Calculations on cleavage through a sheet of Hf on Mo sites in the (001) plane of MoSi2 [I4/mmm] (C11b structure, 2.44 Hf per nm² or 1 per 4 primitive cells of the plane, neutral cell, cut between atomic planes 1.33 Å apart, with Si outermost on both sides) with r2SCAN+rVV10 on r2SCAN geometries (remark: not checked against measurements) yield a change in the work of rigid separation from the pure host value, per hafnium atom of -0.71 eV, a critical stress σc for rigid cleavage, estimated at the r²SCAN peak-stress opening of 34.6 GPa and a relative change in maximum cleavage stress with respect to the pristine crystal, estimated at the separation where the r²SCAN traction peaks of -4.7 %.